First-principles data

Q: What does PBEsol ΔSCF on r2SCAN geometries give for an N atom (bonded to 5 Ti at 2.03 to 2.20 Å; 2.9 Å from the defect's centre; in the electrode's outer plane) at O on N's site (in the electrode's outer plane) in a stack of MIM structure with a monoclinic ZrO2(010) dielectric and TiN(001) electrodes (remark: atoms' shifts narrowly missed their lab check; one small model of the interface; the stack has a lower, rebuilt form; the stack's own moments are left out)?
A: The N 1s BE shift vs. the same atom without the defect is -0.06 eV, the N 1s binding-energy shift excluding final-state screening, vs. the same atom with no defect is -0.06 eV and the final-state component of the N 1s CLS vs. the same atom in the defect-free cell is 0.00 eV.

Task: estimate the r2SCAN ΔSCF on r2SCAN+rVV10 geometries result for an N atom (in C8H20N2OTa; bonded to C and Ta) of the adsorbed product of the step O-Ta(NtBu)(NEt2)2* + H2O → O-Ta(NtBu)(NEt2)(OH)* + HNEt2 (earlier: Ta(NtBu)(NEt2)3 binds at O-H and loses NEt2 as HNEt2) on amorphous InGaZnO4 with a surface OH density of 6.9 nm⁻² (θ = 0.86 nm⁻²) (remark: not checked against measurements; one small patch, and a learned potential made the glass; the surface is metastable, as it has a lower form; the product may have lower forms).
Answer: core-level N 1s binding-energy shift (relative to N bonded to C and Ta in gaseous Ta(NtBu)(NEt2)3) -0.73 eV, initial-state part of the N 1s shift (relative to N bonded to C and Ta in gaseous Ta(NtBu)(NEt2)3) 0.04 eV and final-state (screening) part of the N 1s shift (relative to N bonded to C and Ta in gaseous Ta(NtBu)(NEt2)3) -0.77 eV

Task: estimate the HSE06 ΔSCF on r2SCAN+rVV10 geometries result for an N atom (in a molecule with no bond to the surface; bonded to 2 H and C; accepting an H bond from O, donating an H bond to O) of intact adsorbed tBuNH2 on α-cristobalite SiO2(101) slab with single (Q3) silanols at a coverage of 4.9 nm⁻² (θ = 0.61 nm⁻²) (remark: not checked against measurements).
Answer: core-level N 1s binding-energy shift (relative to N bonded to 2 H and C in gaseous tBuNH2) 0.48 eV

Q: What does HSE06 ΔSCF on r2SCAN+rVV10 geometries give for an N atom (bonded to 2 C and Sn; N-C 1.44 to 1.45 Å, N-Sn 2.08 Å) of intact adsorbed Sn(NMe2)4 on hydroxylated (-111) surface of monoclinic HfO2 with 2.3 terminal and 2.3 bridging OH groups per nm² (θ = 0.76 nm⁻²) (remark: not checked against measurements; at best metastable, as a reacted form is lower)?
A: The N 1s BE shift vs. N bonded to 2 C and Sn in Sn(NMe2)4(g) is -1.06 eV.

Task: estimate the r2SCAN ΔSCF on HSE06 geometries result for an N atom (bonded to 1 H at 1.01 Å and 3 Ga at 1.93 to 1.95 Å; bonded to the added H; 0.9 Å into the GaN from the interface at the N face (000-1) of GaN) at interstitial H (charge +1; 0.1 Å into the amorphous SiO2 from the interface at the N face (000-1) of GaN) in a stack of SiO2/GaN system (polar GaN orientations) (remark: atoms' shifts narrowly missed their lab check; one small model of the interface).
Answer: N 1s BE shift vs. the same atom without the defect 0.65 eV

Q: What does HSE06 ΔSCF give for an N atom (bonded to 4 Ga at 1.88 to 2.10 Å; 2.5 Å from the defect's centre; 3.6 Å into the GaN from the interface at the Ga face (0001) of GaN) at a Ga vacancy (charge -3; 6.1 Å into the GaN from the interface at the Ga face (0001) of GaN) in a stack of Al2O3 on (0001) GaN (remark: atoms' shifts narrowly missed their lab check; one small model of the interface; the glass has partly ordered; not converged with the cell's size)?
A: The N 1s BE shift vs. the same atom without the defect is -1.68 eV.

Q: What does r2SCAN ΔSCF on r2SCAN+rVV10 geometries give for an N atom (in C6H18N3Sn; bonded to 2 C and Sn; accepting an H bond from N) of the adsorbed product of the step N-H* + Sn(NMe2)4 → N-Sn(NMe2)3* + HNMe2 on AlN(10-10) with one NH2 on each surface Al atom and one H on each surface N atom (θ = 1.08 nm⁻²) (remark: not checked against measurements; the product may have lower forms)?
A: The N 1s BE shift vs. N bonded to 2 C and Sn in Sn(NMe2)4(g) is -1.54 eV, the initial-state contribution to ΔE_B(N 1s), referenced to the N site with one Sn and 2 C neighbors in Sn[N(CH3)2]4(g) is -0.48 eV and the core-hole screening contribution to the nitrogen 1s shift relative to N bonded to 2 C and Sn in gaseous Sn(NMe2)4 is -1.06 eV.

Q: What does RPBE ΔSCF on r2SCAN+rVV10 geometries give for an N atom (bonded to 2 C and Ta, and to Si of the surface) of intact adsorbed Ta(NMe2)5 on clean Si-Co-Si trilayer-terminated CoSi2(111) (θ = 0.91 nm⁻²) (remark: not checked against measurements; at best metastable, as a reacted form is lower)?
A: The core-level N 1s binding-energy shift (relative to N bonded to 2 C and Ta in gaseous Ta(NMe2)5, a mean over 5 such atoms, after adding the adsorbate-free surface's work function) is 1.22 eV.

Task: estimate the RPBE ΔSCF on r2SCAN+rVV10 geometries result for an N atom (in C12H29N3Ta; bonded to 2 C and Ta, and to Ti of the surface) of the adsorbed product of the step Ta(NtBu)(NEt2)3 → Ta(NtBu)(NEt2)2* + NEt2* on clean (100) surface of TiN (θ = 0.86 nm⁻²) (remark: not checked against measurements; the product may have lower forms; the hole is probably overscreened in this small cell).
Answer: core-level N 1s binding-energy shift (relative to N bonded to 2 C and Ta in gaseous Ta(NtBu)(NEt2)3, after adding the adsorbate-free surface's work function) -0.97 eV

Q: What does PBEsol ΔSCF on HSE06 geometries give for an added N atom (bonded to 1 H at 1.02 Å and 2 Si at 1.69 to 1.74 Å; 0.2 Å into the amorphous Si4O5N2 from the interface) at an O vacancy with added NH (charge 0; 0.2 Å into the amorphous Si4O5N2 from the interface) in a stack of Si4O5N2 on Si(001) (remark: atoms' shifts narrowly missed their lab check; one small model of the interface)?
A: The nitrogen 1s binding energy minus its average over the interior of the amorphous Si4O5N2 lacking the defect is -0.63 eV, the N 1s binding energy shift due to initial-state effects, relative to the line averaged over the interior of the amorphous Si4O5N2 before the defect is introduced is -0.11 eV and the final-state contribution to the N 1s core-level shift relative to the mean line inside defect-free amorphous Si4O5N2 is -0.52 eV.

Q: What does PBEsol ΔSCF on r2SCAN+rVV10 geometries give for an N atom (bonded to H and 2 C; donating an H bond to O) of intact adsorbed pyrrole on hydroxylated monoclinic ZrO2(-111), with 4.5 bridging OH per nm² (coverage 0.75 per nm²) (remark: not checked against measurements)?
A: The core-level N 1s binding-energy shift (relative to N bonded to H and 2 C in gaseous pyrrole) is -1.44 eV.

Task: estimate the r2SCAN ΔSCF result for B on Ga's site next to Sn on Ga's site in wurtzite GaN in P63mc (charge +1, atom: N with 1 B at 1.69 Å, 2 Ga at 2.02 to 2.03 Å and 1 Sn at 2.08 Å, 1.7 Å from the defect) (remark: such values missed their lab check).
Answer: N 1s binding energy shift with respect to the pristine bulk 0.88 eV, initial-state contribution to the N 1s core-level shift relative to the perfect crystal 1.01 eV and core-hole screening component of the nitrogen 1s XPS chemical shift vs. the defect-free crystal -0.13 eV

Task: estimate the r2SCAN ΔSCF on HSE06 geometries result for an N atom (bonded to 1 H at 1.02 Å and 2 Si at 1.69 to 1.72 Å; 2.8 Å from the defect's centre; 2.8 Å into the amorphous Si3N4 from the interface at the metal face (0001) of Al0.25Ga0.75N) at an N dangling bond (backed by two Si and one Ga) (charge -1; 1.1 Å into the amorphous Si3N4 from the interface at the metal face (0001) of Al0.25Ga0.75N) in a stack of Si3N4 on the polar faces of Al0.25Ga0.75N (remark: atoms' shifts narrowly missed their lab check; one small model of the interface).
Answer: N 1s BE shift vs. the same atom without the defect -0.79 eV

Q: What does HSE06 ΔSCF give for an N atom (bonded to 2 H at 1.03 to 1.04 Å and 2 Si at 1.82 to 1.83 Å; bonded to the added H; 3.0 Å into the amorphous Si3N4 from the interface) at interstitial H (charge +1; 3.3 Å into the amorphous Si3N4 from the interface) in a stack of Si3N4 film on the Si(111) substrate (remark: atoms' shifts narrowly missed their lab check; one small model of the interface)?
A: The N 1s BE shift vs. the same atom without the defect is 3.16 eV.

Q: What does HSE06 ΔSCF on r2SCAN+rVV10 geometries give for an N atom (in C10H31N5Ta; bonded to 2 C and Ta; one of 4 alike) of reacted Ta(NMe2)5 (turned into C10H31N5Ta (with H from the slab, on O)) on hydroxylated anatase TiO2(001), with 4.7 terminal OH per nm² (coverage 0.78 per nm²) (remark: not checked against measurements; the real surface's full reconstruction is left out; other products may be lower)?
A: The shift of the N 1s binding energy relative to N bonded to 2 C and Ta in gaseous Ta(NMe2)5, mean over 5 alike atoms is -0.04 eV.

Q: What does r2SCAN ΔSCF on r2SCAN+rVV10 geometries give for an N atom (in C16H41HfN4; bonded to H, 2 C and Hf) of reacted Hf(NEt2)4 (turned into C16H41HfN4 (with H from the slab, on O)) on silicon (100) surface (2×1) whose dimers each carry one hydrogen atom and one OH group, with all the groups on the same side of the row (θ = 0.42 nm⁻²) (remark: not checked against measurements; the surface is metastable, as it has a lower form; other products may be lower)?
A: The nitrogen 1s core-electron binding-energy shift relative to N bonded to 2 C and Hf in gaseous Hf(NEt2)4 is 1.58 eV, the initial-state part of the N 1s shift (relative to N bonded to 2 C and Hf in gaseous Hf(NEt2)4) is 2.14 eV and the final-state (screening) part of the N 1s shift (relative to N bonded to 2 C and Hf in gaseous Hf(NEt2)4) is -0.56 eV.